Calculated properties

At the DFT-PBEsol level, a (11-20)-oriented CsEuS<sub>2</sub> surface (R-3m) (8.3 Å thick film) shows an avg. NN distance r<sub>NN</sub> of 2.875 Å, an extent of the slab's atomic coordinates along the surface normal of 6.772 Å and a minimum nearest-neighbour distance of 2.646 Å. According to r2SCAN+SOC, a (100)-oriented NbCu<sub>2</sub> surface (I4/mmm) (4.1 Å thick film) has an electronic density of states near the Fermi level (within about 0.2 eV) of 0.870 states/eV per atom. According to DFT (r2SCAN), gold on the zinc site in CaZnIn<sub>5</sub> (P4/mmm) (1/4 substitution) has an energy of substitution of -0.76 eV. According to r2SCAN+rVV10, La<sub>6</sub>RhCo<sub>2</sub> (P-31m) has a heat of formation of -0.12 eV atom⁻¹. According to hybrid DFT (HSE06), zinc on the indium site (next to 4 Ag and 8 Ti) in Ti<sub>4</sub>AgIn<sub>3</sub> (Fmmm) (1/12 substitution) (remark: doubtful: it includes the strain energy of another functional's geometry) has an energy of substitution of 0.50 eV. At the r2SCAN+rVV10 level, nitrogen on the oxygen site in AcOH (R-3m) (1/8 substitution) (remark: doubtful: the run may have ended in a false, metastable or unconverged electronic or spin state) shows a largest local magnetic moment (spin contribution) of 0.710 Bohr magnetons. According to DFT-PBEsol, HfVGa (P4/nmm) (remark: without LO-TO splitting) has a top zone-centre optical mode of 281 cm^-1. According to DFT (r2SCAN), In<sub>5</sub>AlP<sub>5</sub>Sb (P3m1) has a unit-cell parameter a of 4.194 Å and a lattice constant c of 20.69 Å. At the r2SCAN+rVV10 level, aluminum on the nickel site in MoNi<sub>2</sub>Cu (P4/mmm) (1/16 substitution) shows an electronic density of states near the Fermi level (within about 0.4 eV) of 0.689 states/eV per atom. According to r2SCAN+D3(BJ)-ATM, Zr<sub>2</sub>Mo<sub>2</sub>C<sub>3</sub> (R3m) has an electronic density of states near the Fermi level (within about 0.4 eV) of 0.518 states/eV per atom. At the hybrid DFT (HSE06) level, Sr<sub>2</sub>Ca<sub>2</sub>Bi<sub>2</sub>S (I4/mmm) shows an electron band mass of 0.10 m_e. According to MACE-MPA-0 (machine-learned potential), Sc2Ni2Si (C2/c) has a Hill-averaged shear modulus G<sub>H</sub> of 41.29 GPa, a Young's modulus E in the Hill approximation of 110.2 GPa, a Hill-averaged Poisson ratio of 0.335, a longitudinal sound velocity v<sub>l</sub> (polycrystalline) of 5.714 km/s, a v<sub>t</sub> (polycrystal) of 2.850 km/s and a θ<sub>D</sub> from elastic constants of 382.8 K. At the DFT-PBEsol level, a (11-20)-oriented Hf<sub>2</sub>GeN surface (P6<sub>3</sub>/mmc) (8.0 Å thick film) shows a surface energy σ of 1.91 J m⁻². At the hybrid DFT (HSE06) level, a (100)-oriented Ta<sub>8</sub>Mo surface (I4/mmm) (14.7 Å thick film) (remark: doubtful: it includes the strain energy of another functional's geometry) shows a surface energy σ of 2.57 J m⁻². According to SevenNet-l3i5 (machine-learned potential), Zn<sub>6</sub>Te<sub>5</sub>Se (I222) has a Hill-averaged shear modulus G<sub>H</sub> of 20.81 GPa, a Young's modulus E in the Hill approximation of 55.11 GPa, a highest Γ-point phonon frequency of the simulation cell of 194.1 cm^-1, a mixing enthalpy with respect to P6422 ZnTe and P6422 ZnSe of 4.897 meV atom⁻¹, a Hill-averaged Poisson ratio of 0.324 and a longitudinal sound velocity v<sub>l</sub> (polycrystalline) of 3.666 km/s. At the MACE-MPA-0 (machine-learned potential) level, La<sub>3</sub>Li<sub>3</sub>Sb<sub>4</sub> (I-43d) shows a Hill-averaged Poisson ratio of 0.214, a longitudinal sound velocity v<sub>l</sub> (polycrystalline) of 3.562 km/s, a v<sub>t</sub> (polycrystal) of 2.149 km/s and a θ<sub>D</sub> from elastic constants of 239.6 K. According to LAK, 1T-NbTe<sub>2</sub> has an electronic density of states near the Fermi level (within about 0.4 eV) of 0.562 states/eV per atom. According to r2SCAN+SOC, a (001)-oriented Ta<sub>3</sub>Mo surface (P2<sub>1</sub>/m) (11.0 Å thick film) has an electronic density of states near the Fermi level (within about 0.2 eV) of 0.902 states/eV per atom. At the vdW-DF2 level, a (110)-oriented PdAgZn<sub>2</sub> surface (P4/mmm) (4.0 Å thick film) shows a WF of 4.35 eV. According to r2SCAN+rVV10, SrBa<sub>2</sub>PbTe<sub>4</sub> (P2/m) has a calculated band gap of 2.24 eV. According to hybrid DFT (HSE06), a (11-20)-oriented HgSbAs surface (R3m) (9.7 Å thick film) has an electron affinity (EA) of 3.83 eV. According to hybrid DFT (HSE06), a (100)-oriented HfGeS surface (P4/nmm) (9.0 Å thick film) (remark: doubtful: it includes the strain energy of another functional's geometry) has a surface energy σ of 1.32 J m⁻². At the DFT (r2SCAN) level, a (0001)-oriented Co<sub>4</sub>Ni<sub>3</sub> surface (P6<sub>3</sub>/m) (5.9 Å thick film) shows an electronic density of states near the Fermi level (within about 0.2 eV) of 0.948 states/eV per atom, a degree of spin polarisation around E<sub>F</sub> of -72.88 % and a largest local magnetic moment (spin contribution) of 2.027 Bohr magnetons. At the MACE-MPA-0 (machine-learned potential) level, a neutral oxygen vacancy (site 2 of 5) in LiUBO<sub>5</sub> (P2<sub>1</sub>/c) (supercell size: 32 atoms, reference: pure elements) shows a ΔE<sub>f</sub> of 3.74 eV. At the r2SCAN+rVV10 level, MoOBr<sub>4</sub> (P1) (remark: doubtful) shows a reciprocal of the direction-averaged inverse hole effective mass of 0.916 m_e. According to r2SCAN+SOC, a (010)-oriented TaRuSi surface (P2<sub>1</sub>/m) (5.6 Å thick film) (remark: doubtful: it includes the strain energy of another functional's geometry) has a surface energy σ of 2.93 J m⁻². At the DFT-PBEsol level, ScGe (P2<sub>1</sub>/m) shows a calculated band gap of 0.00 eV. According to DFT (r2SCAN), a neutral iron vacancy in FePd<sub>2</sub>Ni<sub>5</sub> (Pbam) (supercell size: 32 atoms, reference: pure elements) has a ΔE<sub>f</sub> of 1.81 eV. According to r2SCAN+D3(BJ)-ATM, CuNb<sub>2</sub>Se<sub>6</sub> (C2/m) has a calculated band gap of 0.00 eV. At the r2SCAN+rVV10+SOC level, silver on the gold site (next to 12 Au) in PdAu<sub>7</sub> (Fm-3m) (3.57% Ag-doped) (remark: doubtful: the k-mesh, or the interpolation on it, may be too coarse) shows an electronic density of states near the Fermi level (within about 0.4 eV) of 0.275 states/eV per atom. At the SevenNet-l3i5 (machine-learned potential) level, lithium on the palladium site (4-fold site) in Ba<sub>2</sub>YPd<sub>3</sub>Sb<sub>4</sub> (C222) (1/9 substitution) shows an energy of substitution of 0.05 eV. According to PET-OMat-S (machine-learned potential), a (101)-oriented CaPd<sub>4</sub>Sn<sub>2</sub> surface (I4/mcm) (14.5 Å thick film) has a surface energy σ of 0.96 J m⁻².